{"formula": "amorphous form of InGaZnO4", "case": "O atom (bonded to 1 In and 3 Zn; 2.66 Å from the defect) at an O vacancy holding two H (charge +2; as one H on metal and a hydroxyl; the missing O was bonded to 1 Ga and 3 Zn; nearest metals Zn at 1.8 Å, Zn at 1.9 Å, Zn at 2.7 Å, Ga at 3.1 Å and In at 3.4 Å)", "xc": "r2SCAN meta-GGA", "remark": "such values missed their lab check; a learned potential made the glass; the sign means little, as η is near 1", "quadrupole coupling C_Q of ¹⁷O [MHz]": 1.81, "field-gradient asymmetry η": 0.91}
{"formula": "amorphous indium gallium zinc oxide with an atomic ratio of In:Ga:Zn = 3:1:2", "case": "O atom (bonded to 3 In and 1 Zn; 3.11 Å from the defect) at an O vacancy holding one H (charge +1; as H on metal; the missing O was bonded to 2 In and 1 Ga; nearest metals In at 2.0 Å, In at 2.4 Å, Ga at 2.4 Å, Ga at 3.2 Å and Zn at 3.5 Å)", "xc": "LAK on r²SCAN geometries", "remark": "such values missed their lab check; a learned potential made the glass", "quadrupole coupling C_Q of ¹⁷O [MHz]": 3.89}
{"formula": "amorphous indium gallium zinc oxide with an atomic ratio of In:Ga:Zn = 1:3:6", "case": "O atom (bonded to 4 Zn; 3.52 Å from the defect) at interstitial H (charge -1; as a hydroxyl; nearest metals Zn at 2.4 Å, Zn at 2.5 Å, Zn at 2.6 Å, Ga at 2.6 Å and Zn at 3.0 Å)", "xc": "HSE06 on r²SCAN geometries", "remark": "such values missed their lab check; a learned potential made the glass; metals trap two of the electrons, and in HSE06 such forms are almost never as stable as charge +1; includes a lasting rearrangement of the glass", "quadrupole coupling C_Q of ¹⁷O [MHz]": -2.20}
{"formula": "amorphous In-Ga-Zn oxide (In:Ga:Zn = 10:1:1)", "case": "O atom (bonded to 3 In and 1 Ga at 2.06 to 2.27 Å), defect-free, quenched sample 3", "xc": "r2SCAN meta-GGA", "remark": "such values missed their lab check; a learned potential made the glass", "quadrupole coupling C_Q of ¹⁷O [MHz]": -2.63, "field-gradient asymmetry η": 0.83}
{"formula": "amorphous indium gallium zinc oxide with an atomic ratio of In:Ga:Zn = 1:1:4", "case": "O atom (bonded to 1 Ga and 3 Zn; 2.46 Å from the defect) at an O vacancy holding one H (charge -1; as H on metal; the missing O was bonded to 1 In and 3 Zn; nearest metals Zn at 1.6 Å, Zn at 1.8 Å, In at 2.0 Å, Zn at 2.1 Å and Zn at 3.5 Å)", "xc": "LAK on r²SCAN geometries", "remark": "such values missed their lab check; a learned potential made the glass; it may ionize in a larger cell; metals trap two of the electrons, and in HSE06 such forms are almost never as stable as charge +1", "quadrupole coupling C_Q of ¹⁷O [MHz]": -3.52}
{"formula": "amorphous indium gallium zinc oxide with an atomic ratio of In:Ga:Zn = 1:3:2", "case": "O atom (bonded to 1 Ga and 2 Zn at 1.82 to 2.05 Å), quenched structure 3, no defects", "xc": "r²SCAN with semicore states", "remark": "such values missed their lab check; a learned potential made the glass", "quadrupole coupling C_Q of ¹⁷O [MHz]": 4.55}
{"formula": "amorphous In-Ga-Zn oxide (In:Ga:Zn = 1:4:1)", "case": "O atom (bonded to 1 In and 2 Ga; 3.02 Å from the defect) at an O vacancy holding two H (charge 0; as two H on metals; the missing O was bonded to 1 In and 2 Ga; nearest metals Ga at 2.1 Å, Ga at 2.4 Å, In at 2.5 Å, Ga at 2.9 Å and Ga at 3.3 Å)", "xc": "r2SCAN meta-GGA", "remark": "such values missed their lab check; a learned potential made the glass", "quadrupole coupling C_Q of ¹⁷O [MHz]": 5.84, "field-gradient asymmetry η": 0.23}
{"formula": "amorphous indium gallium zinc oxide with an atomic ratio of In:Ga:Zn = 5:1:6", "case": "O atom (bonded to 2 In and 2 Zn at 1.98 to 2.18 Å), quenched structure 4, no defects", "xc": "r²SCAN with semicore states", "remark": "such values missed their lab check; a learned potential made the glass", "quadrupole coupling C_Q of ¹⁷O [MHz]": 3.48}
{"formula": "amorphous indium gallium zinc oxide with an atomic ratio of In:Ga:Zn = 2:1:3", "case": "O atom (bonded to 1 In and 3 Zn; 3.43 Å from the defect) at interstitial H (charge -1; as H on metal; nearest metals In at 1.7 Å, Ga at 2.6 Å, Zn at 2.7 Å, Ga at 2.8 Å and Zn at 3.1 Å)", "xc": "HSE06 on r²SCAN geometries", "remark": "such values missed their lab check; a learned potential made the glass; usually not the lowest form at this charge; includes a lasting rearrangement of the glass; the sign means little, as η is near 1", "quadrupole coupling C_Q of ¹⁷O [MHz]": -1.56}
{"formula": "amorphous indium gallium zinc oxide with an atomic ratio of In:Ga:Zn = 5:1:3", "case": "O atom (bonded to 3 In at 2.04 to 2.13 Å), quenched structure 2, no defects", "xc": "r2SCAN meta-GGA", "remark": "such values missed their lab check; a learned potential made the glass", "quadrupole coupling C_Q of ¹⁷O [MHz]": 4.90, "field-gradient asymmetry η": 0.74}
{"formula": "amorphous Ga-Zn-O with Ga:Zn = 5:1", "case": "O atom (bonded to 3 Ga; 2.54 Å from the defect) at interstitial H (charge +1; as a hydroxyl; nearest metals Ga at 2.3 Å, Ga at 2.4 Å, Ga at 2.5 Å, Ga at 2.5 Å and Ga at 3.1 Å)", "xc": "HSE06 on r²SCAN geometries", "remark": "such values missed their lab check; a learned potential made the glass", "quadrupole coupling C_Q of ¹⁷O [MHz]": 5.83}
{"formula": "amorphous indium gallium zinc oxide with an atomic ratio of In:Ga:Zn = 1:1:2", "case": "O atom (bonded to 1 In, 1 Ga and 1 Zn; 3.51 Å from the defect) at interstitial H (charge +1; as a hydroxyl; nearest metals Ga at 2.4 Å, Ga at 2.6 Å, In at 2.8 Å, Zn at 3.1 Å and In at 3.3 Å)", "xc": "LAK on r²SCAN geometries", "remark": "such values missed their lab check; a learned potential made the glass", "quadrupole coupling C_Q of ¹⁷O [MHz]": 5.17}
{"formula": "amorphous indium gallium zinc oxide with an atomic ratio of In:Ga:Zn = 3:1:1", "case": "O atom (bonded to 4 In at 2.11 to 2.37 Å), quenched structure 3, no defects", "xc": "r2SCAN meta-GGA", "remark": "such values missed their lab check; a learned potential made the glass", "quadrupole coupling C_Q of ¹⁷O [MHz]": 1.13, "field-gradient asymmetry η": 0.71}
{"formula": "amorphous In-Ga-O with In:Ga = 1:1", "case": "O atom (bonded to 3 In and 1 Ga at 1.95 to 2.39 Å), quenched structure 2, no defects", "xc": "r²SCAN with semicore states", "remark": "such values missed their lab check; a learned potential made the glass", "quadrupole coupling C_Q of ¹⁷O [MHz]": 3.00}
{"formula": "amorphous In-Ga-Zn oxide (In:Ga:Zn = 2:1:2)", "case": "O atom (bonded to 1 Ga and 2 Zn; to 1 Ga and 3 Zn without the defect; 3.24 Å from the defect) at interstitial H (charge -1; as H on metal; nearest metals Zn at 1.6 Å, In at 2.1 Å, Zn at 2.5 Å, Ga at 2.5 Å and Zn at 3.2 Å)", "xc": "LAK on r²SCAN geometries", "remark": "such values missed their lab check; a learned potential made the glass; usually not the lowest form at this charge; includes a lasting rearrangement of the glass", "quadrupole coupling C_Q of ¹⁷O [MHz]": 3.95}
{"formula": "amorphous indium gallium zinc oxide with an atomic ratio of In:Ga:Zn = 2:3:1", "case": "O atom (bonded to 1 In, 1 Ga and 2 Zn; 3.20 Å from the defect) at an O vacancy holding one H (charge -1; as H on metal; the missing O was bonded to 1 In, 2 Ga and 1 Zn; nearest metals Zn at 1.5 Å, Ga at 1.8 Å, Ga at 2.1 Å, Zn at 2.6 Å and In at 3.6 Å)", "xc": "r2SCAN meta-GGA", "remark": "such values missed their lab check; a learned potential made the glass; metals trap two of the electrons, and in HSE06 such forms are almost never as stable as charge +1", "quadrupole coupling C_Q of ¹⁷O [MHz]": 4.57, "field-gradient asymmetry η": 0.73}
{"formula": "amorphous indium gallium zinc oxide with an atomic ratio of In:Ga:Zn = 3:2:1", "case": "O atom (bonded to 2 In and 1 Ga at 1.96 to 2.09 Å), quenched structure 1, no defects", "xc": "HSE06 on r²SCAN geometries", "remark": "such values missed their lab check; a learned potential made the glass", "quadrupole coupling C_Q of ¹⁷O [MHz]": 5.07}
{"formula": "amorphous In-Ga-Zn oxide (In:Ga:Zn = 2:1:1)", "case": "O atom (bonded to 2 In, 1 Ga and 1 Zn; 3.30 Å from the defect) at an O vacancy (charge 0; the missing O was bonded to 2 Ga and 1 Zn; nearest metals Zn at 1.5 Å, Ga at 1.6 Å, Ga at 2.3 Å, Ga at 2.5 Å and Ga at 3.4 Å)", "xc": "HSE06 on r²SCAN geometries", "remark": "such values missed their lab check; a learned potential made the glass", "quadrupole coupling C_Q of ¹⁷O [MHz]": 2.54}
{"formula": "amorphous In-Ga-O with In:Ga = 3:1", "case": "O atom (bonded to 1 In and 2 Ga; 3.20 Å from the defect) at interstitial H (charge -1; as H on metal; nearest metals Ga at 1.5 Å, Ga at 3.0 Å, In at 3.0 Å, Ga at 3.1 Å and Ga at 3.2 Å)", "xc": "HSE06 on r²SCAN geometries", "remark": "such values missed their lab check; a learned potential made the glass; usually not the lowest form at this charge", "quadrupole coupling C_Q of ¹⁷O [MHz]": 5.89}
{"formula": "amorphous form of Ga2O3", "case": "O atom (bonded to 3 Ga; 2.81 Å from the defect) at an O vacancy holding one H (charge +1; as H on metal; the missing O was bonded to 3 Ga; nearest metals Ga at 1.7 Å, Ga at 1.8 Å, Ga at 2.4 Å, Ga at 3.0 Å and Ga at 3.1 Å)", "xc": "HSE06 on r²SCAN geometries", "remark": "such values missed their lab check; a learned potential made the glass; includes a lasting rearrangement of the glass", "quadrupole coupling C_Q of ¹⁷O [MHz]": 4.23}
{"formula": "amorphous Ga-Zn-O with Ga:Zn = 1:1", "case": "O atom (of a hydroxyl; neighbours Ga at 1.88 Å (which has 4 O), Zn at 2.07 Å (5 O), Zn at 2.27 Å (5 O); H at 1.001 Å; 1.0 Å from the defect) at interstitial H (charge +1; as a hydroxyl; nearest metals Ga at 2.2 Å, Zn at 2.4 Å, Zn at 2.5 Å, Zn at 2.6 Å and Ga at 2.7 Å)", "xc": "LAK on r²SCAN geometries", "remark": "such values missed their lab check; a learned potential made the glass; the sign means little, as η is near 1", "quadrupole coupling C_Q of ¹⁷O [MHz]": 4.99, "field-gradient asymmetry η": 0.91}
{"formula": "amorphous indium gallium zinc oxide with an atomic ratio of In:Ga:Zn = 4:2:3", "case": "O atom (bonded to 2 In, 1 Ga and 1 Zn; 3.36 Å from the defect) at interstitial H (charge +1; as a hydroxyl; nearest metals Zn at 2.5 Å, Zn at 2.7 Å, Zn at 2.8 Å, In at 2.9 Å and Ga at 3.6 Å)", "xc": "HSE06 on r²SCAN geometries", "remark": "such values missed their lab check; a learned potential made the glass", "quadrupole coupling C_Q of ¹⁷O [MHz]": 1.58}
{"formula": "amorphous In-Zn oxide (In:Zn = 1:2)", "case": "O atom (bonded to 1 In and 3 Zn at 1.96 to 2.18 Å), defect-free, quenched sample 1", "xc": "r²SCAN with semicore states", "remark": "such values missed their lab check; a learned potential made the glass", "quadrupole coupling C_Q of ¹⁷O [MHz]": 1.73}
{"formula": "amorphous form of In2O3", "case": "O atom (bonded to 4 In; to 3 In without the defect; 2.91 Å from the defect) at interstitial H (charge -1; as a hydroxyl; nearest metals In at 2.2 Å, In at 2.4 Å, In at 2.5 Å, In at 3.0 Å and In at 3.4 Å)", "xc": "r2SCAN meta-GGA", "remark": "such values missed their lab check; a learned potential made the glass; it may ionize in a larger cell; metals trap two of the electrons, and in HSE06 such forms are almost never as stable as charge +1", "quadrupole coupling C_Q of ¹⁷O [MHz]": -4.18, "field-gradient asymmetry η": 0.55}